Computed values

Compound, Space group, Functional, Mean atomic volume [Å³ per atom]
K₂MgC₂O₆, "R3̄m, rhombohedral", PBEsol, 12.0